{"formula": "Se4 Sn1 Ti1", "sg": "Pmn21, orthorhombic", "xc": "rVV10", "density [g/cm³]": 5.295, "mean distance to the nearest neighbour [Å]": 2.632}